Simulation summary

| compound | symmetry | functional | result |
|---|---|---|---|
| cubic IrK$_{2}$Br$_{6}$ | - | r²SCAN+rVV10 | interband ε2 (0.5 eV) 0.05; interband ε2 (0.75 eV) 0.05; interband ε2 (1 eV) 0.20; interband ε2 (1.25 eV) 0.22; interband ε2 (1.5 eV) 0.30; interband ε2 (2 eV) 0.19 |
| FeB-type ZrSi | - | DFT-r2SCAN | interband ε2 (3 eV) 15; interband ε2 (5 eV) 10 |
| In$_{2}$NiSc | #63 | DFT-r2SCAN | interband ε2 (0.5 eV) 38; interband ε2 (0.75 eV) 23; interband ε2 (1 eV) 26; interband ε2 (1.25 eV) 34; interband ε2 (1.5 eV) 27; interband ε2 (2 eV) 18 |
| GaAuV$_{6}$ | #200 | DFT-r2SCAN | interband ε2 (3 eV) 19; interband ε2 (5 eV) 8.5 |